[r²SCAN] Ti4WCo3 (P4/mmm), (110) surface, 8.5 Å film: WF = 4.32 eV